[r2SCAN-D4//ωB97X-D3(BJ)] the gas-phase dissociative ionization e⁻ + SiH2(vinyl) → SiH2 + C2H3⁺ + 2 e⁻ (remark: not checked against measurements): thermochemical reaction threshold ΔE(0 K) = 12.13 eV
[B2GP-PLYP-D3(BJ)//ωB97X-D3(BJ)] gas-phase dissociative ionization e⁻ + BCl3(PMe3) → BCl2(PMe3) + Cl⁺ + 2 e⁻ (remark: not checked against measurements): thermochemical reaction threshold ΔE(0 K) = 17.53 eV
[B2GP-PLYP-D3(BJ)//ωB97X-D3(BJ)] e + SnH2(pyridine) → SnH2⁻ + pyridine (dissociative attachment, gas phase), py: pyridine (remark: not checked against measurements): thermochemical reaction threshold ΔE(0 K) = -0.13 eV
[PBE0-D3(BJ)//ωB97X-D3(BJ)] dissociative ionization of gas-phase MoCl2(CO) by electron impact to give MoCl(CO)⁺ + Cl + 2e⁻ (remark: not checked against measurements; a ground state's spin is unsure): thermochemical reaction threshold ΔE(0 K) = 11.61 eV
[r2SCAN-D4//ωB97X-D3(BJ)] the gas-phase dissociative electron attachment e⁻ + TiCl4 → TiCl3 + Cl⁻ (remark: not checked against measurements): thermochemical reaction threshold ΔE(0 K) = 0.58 eV
[CCSD(T)//ωB97X-D3(BJ)] the gas-phase dissociative ionization e⁻ + AsF3 → AsF2 + F⁺ + 2 e⁻ (remark: not checked against measurements): thermochemical reaction threshold ΔE(0 K) = 22.36 eV
[r2SCAN-D4//ωB97X-D3(BJ)] gas-phase ion-pair formation e⁻ + Ta(vinyl)F4 → Ta(vinyl)F3⁺ + F⁻ + e⁻ (remark: not checked against measurements): thermochemical reaction threshold ΔE(0 K) = 9.67 eV
[r2SCAN-D4//ωB97X-D3(BJ)] reaction CaS(g) + e⁻ → Ca⁺(g) + S⁻(g) + e⁻ (remark: not checked against measurements): thermochemical reaction threshold ΔE(0 K) = 7.64 eV